hydroxylated wz-ZnO(0001) (5.6 μ-OH nm⁻²), surface Zn atom (bonded to 3 O, and to O of the adsorbate; 1.1 Å below the adsorbate-free surface's top heavy atom; one of 2 alike) beside the adsorbed product of the step OH* + AcOH → OAc* + H2O, coverage 0.92 per nm² / r2SCAN ΔSCF on r2SCAN+rVV10 geometries (remark: the slab has an unscreened polarization field; the slab's own field lowers the top's lines by roughly 0.2 eV against the substrate's; the product may have lower forms) / XPS chemical shift of Zn 2p3/2 from the substrate component 0.29 eV / Zn 2p3/2 XPS shift due to initial-state effects, measured from the substrate's own peak -0.06 eV